Calculated properties

We ran PBEsol on the (11-20) surface of trigonal Al3CuPt (P3m1) (4.2 Å slab) and found that its E_vac − EF is 4.73 eV.
We ran r2SCAN on the (110) surface of tetragonal WSi2 (I4/mmm) (13.6 Å slab) and found that its E_vac − EF is 4.25 eV. Experimentally, WSi2 (I4/mmm) has a work function of 4.7 eV (approximate mid-value of reported values).
We ran PBEsol on the (10-10) surface of hexagonal MnHfGe (P-62m) (22.6 Å slab) and found that its E_vac − EF is 3.82 eV.
We ran PBE on a thin (100)-oriented layer of Ni3Pd2 (parent-cubic {211} orientation, thickness of about 7 Å, with replacement of the outermost palladium by platinum) and found that its E_vac − EF is 5.11 eV.
When the (110) surface of cubic CdNa2Si (F-43m) (4.9 Å slab) is calculated with r2SCAN (remark: doubtful), the E_vac − EF is 2.35 eV.
We ran LDA on the (11-20) surface of TaWN2 (P3m1) (7.5 Å film) and found that its E_vac − EF is 4.18 eV.
When magnesium substituting for antimony (site 4 of 4) in a sheet of Sb4AsTe4Br (25% Mg doping) is calculated with r2SCAN (remark: doubtful), the E_vac − EF is 5.40 eV.
When the (110) surface of half-Heusler PtYSb (11.5 Å slab) is calculated with r2SCAN, the E_vac − EF is 3.60 eV.
When the (110) surface of tetragonal NbP (I4_1md) (4.7 Å slab) is calculated with PBE, the E_vac − EF is 4.54 eV.
We ran PBE on the (010) surface of orthorhombic MoSi2C3 (Imm2) (9.6 Å slab) and found that its E_vac − EF is 5.16 eV.
When the (010) surface of orthorhombic CrTiH (Amm2) (6.4 Å slab) is calculated with PBE (remark: doubtful), the E_vac − EF is 3.69 eV.
We ran PBEsol on a (001) film of Mn2Fe3 (about 13 Å thick ({310} on the underlying cubic axes), with Co for the outermost Mn) and found that its E_vac − EF is 4.43 eV.
When the (100) surface of ZrTa5C6 (C2/m) (14.4 Å film) is calculated with r2SCAN, the E_vac − EF is 4.05 eV.
We ran LDA on the (001) surface of orthorhombic Al2Ni (Immm) (4.0 Å slab) and found that its E_vac − EF is 4.07 eV.
We ran PBE on Bi substituting for W in a sheet of WTe2 (under -0.75% of biaxial strain in its plane, 14.3% Bi) and found that its E_vac − EF is 4.32 eV.
We ran PBE on the (10-10) surface of TiNbC2 (R-3m) (4.5 Å film) and found that its E_vac − EF is 4.15 eV.
We ran r2SCAN on a (101) film of RuNiSi4 (about 13 Å thick ({111} on the underlying cubic axes), with Ge for the outermost Si) and found that its E_vac − EF is 4.62 eV.
We ran revPBE on a thin (100)-oriented layer of W3Ge2Si4 (t_film ≈ 12 Å, surface ∥ parent {112}_tet, Ta replacing the outermost Si) and found that its E_vac − EF is 3.44 eV.
We ran PBEsol+D3(BJ) on the (110) surface of fcc Cu (6.3 Å slab) and found that its E_vac − EF is 4.44 eV. Experimentally, it has a work function of 4.5 eV (single crystal, (110) face, angle-resolved photoemission).
We ran PBEsol on the (100) surface of orthorhombic PdSeS (Pca2_1) (11.5 Å slab) and found that its E_vac − EF is 4.64 eV.
When a sheet of Bi3Se4 (R-3m) (2 layers) is calculated with PBE+D3(BJ), the E_vac − EF is 4.57 eV.
When a thin (11-20)-oriented layer of Cd2Th (approximately 8 Å thick, with Y on the outermost Th sites) is calculated with PBEsol, the E_vac − EF is 4.02 eV.
We ran PBEsol on the (010) surface of TiVSi4 (Amm2) (3.5 Å film) and found that its E_vac − EF is 4.64 eV.
We ran rev-vdW-DF2 on a thin (010)-oriented layer of Nb2As3P (~8 Å thick, indexed on the ordered crystal's axes, outermost As replaced by Bi) and found that its E_vac − EF is 4.37 eV.